Simulation summary

Q: What does r²SCAN with HSE06 band edges give for Ge(111) with a MoPt2Si3 overlayer (remark: this method failed its lab check)?
A: The electron barrier is 0.65 eV and the hole barrier is 0.00 eV.